DFT results

PBEsol run on scheelite-type BaMoO4 (I41/a), +3% biaxial strain in the (001) plane finished: strain energy per atom = 8.603 meV atom⁻¹, average in-plane stress (σ_xx + σ_yy)/2 (tensile > 0) = 2.761 GPa
HSE03 run on Pb3WO6 (Fm-3m), at 1.5 GPa finished: computed lowest direct band-gap energy E_dir = 1.006 eV
WC run on Cd2SnSe3 (P-3m1) finished: near-Fermi-level density of states (DOS, window half-width ≈ 0.2 eV) = 0.121 states/eV per atom
SevenNet-0 (machine-learned potential) run on Zr2NiS4 (Cm), -4.5% [010] uniaxial strain finished: strain energy per atom = 10.97 meV atom⁻¹, uniaxial stress σ (positive in tension) = -3.957 GPa
SevenNet-0 (machine-learned potential) run on Ag2CuRu2 (I4/mmm) finished: C44 = 0.48 GPa, ν_H = 0.466, polycrystalline longitudinal sound velocity = 3.683 km s⁻¹, polycrystalline shear wave velocity = 0.927 km s⁻¹, θ_D^el = 127.0 K
r²SCAN run on ordered In0.4Al0.6P (R3m) finished: conduction-band effective mass = 0.35 m_e
SevenNet-0 (machine-learned potential) run on Ti3MoRu2 (P4/mmm) finished: lowest Γ-point phonon frequency excluding acoustic modes (imaginary reported as negative) = 70.72 cm-1
MGGAC run on Na2CdSiSe4 (I-42m) finished: computed VBM–CBM gap = 2.32 eV
r²SCAN run on IrPt5 (C2/m), under an applied pressure of 16 GPa finished: computed VBM–CBM gap = 0.00 eV
HSE06+D3 run on tetragonal CHN, under an applied pressure of 4 GPa finished: a = 3.860 angstrom, unit-cell parameter c = 4.142 angstrom, ρ_calc = 1.455 g cm⁻³, mean distance to the closest neighbouring atom = 1.104 angstrom, shortest bond length from H to its first coordination sphere = 1.082 angstrom, largest H–ligand distance in the first coordination shell = 1.082 angstrom; vs measured: CHN (phase I (tetragonal, high-temperature), I4mm) at ambient pressure: a = 4.63, c = 4.34 Å (diffraction)
PET-OMat-S (machine-learned potential) run on TiMnPdCd (Pmmm), -0.75% biaxial strain parallel to (010) (remark: doubtful: it relaxed to a cell whose proportions differ from the given one's by over 8%) finished: volume per atom = 15.7 Å3/atom
PBEsol run on TaNb2Mo2W6 (Cm), -2% biaxial strain parallel to (100) finished: near-Fermi-level density of states (DOS, window half-width ≈ 0.4 eV) = 0.443 states/eV per atom, strain energy per atom = 19.89 meV atom⁻¹, average in-plane stress (σ_xx + σ_yy)/2 (tensile > 0) = -10.31 GPa
HSE06+D3 run on C16H4Br4N4 (P-1) finished: computed lowest direct band-gap energy E_dir = 2.324 eV
TM run on GeSnO3 (Pm-3m) finished: median ħω of optical transitions = 4.505 eV
PBEsol+DMFT run on Mn5Si2Al (I4/mmm), same cell size and shape as Mn5Ga2Al finished: highest long-lived on-site d-electron moment in the paramagnetic (PM) phase = 2.608 Bohr magnetons, highest instantaneous on-site magnetic moment of the d electrons = 3.025 Bohr magnetons
r2SCAN+rVV10 run on Fe5Ni6Sn (C2/m) finished: net spin moment = 1.51 Bohr magnetons per atom
PBEsol run on EuHCl (P4/nmm), -1% uniaxial strain along [110] finished: net spin moment = 2.33 Bohr magnetons per atom
PET-MAD-S 1.6 (machine-learned potential) run on AuCuIn2Bi4 (P3m1) finished: formation energy per atom = 0.03 eV per atom
HSE06 run on BeHgZn2S4 (R3m) finished: computed VBM–CBM gap = 2.13 eV
r2SCAN+D3(BJ) run on H3S2 (P1) finished: bulk modulus K = 10 GPa
r2SCAN+D3(BJ) run on Bi3Se3O2 (I4/mmm) finished: conduction-band effective mass = 0.19 m_e
r²SCAN run on CrPt4RhP (P4/mmm) finished: formation energy per atom = -0.38 eV per atom
MACE-MPA-0 (machine-learned potential) run on Co2Cu4AgNi (Pmm2) (remark: without LO-TO splitting) finished: maximum zone-center phonon frequency (no LO-TO splitting) = 240 cm-1
HSE06 run on Ni2Cu7Sn3 (Imm2) finished: near-Fermi-level density of states (DOS, window half-width ≈ 0.4 eV) = 0.259 states/eV per atom